Calculated properties

wurtzite gallium(III) nitride (P6_3mc), defect pair of aluminum incorporated on the gallium sublattice and calcium incorporated on the gallium sublattice, charge 0, spin 1/2, about C1 symmetry, nucleus: Ga with 4 N at 1.92 to 1.98 Å, 1.98 Å from the atom with the most spin by hybrid DFT (HSE06) => quadrupole coupling eQVzz/h of ⁶⁹Ga 25.6 MHz, field-gradient asymmetry η 0.27, net spin on the atom (in its Voronoi cell) -0.006 electrons, net s spin on the atom (in its PAW sphere) -0.005 electrons, net p spin on the atom (in its PAW sphere) -0.011 electrons, net d spin on the atom (in its PAW sphere) 0.009 electrons
β-Ga2O3 (C2/m), Sr on Ga's site, charge 0, spin 1/2, on the Ga site with 6 O at a mean 2.00 Å, about C1 symmetry, nucleus: Ga with 4 O at 1.81 to 1.90 Å, 1.9 Å from the atom with the most spin by DD-PBE0 on HSE06 geometries (remark: a lower, rearranged state exists) => quadrupole coupling eQVzz/h of ⁶⁹Ga 26.8 MHz, net spin on the atom (in its Voronoi cell) -0.004 electrons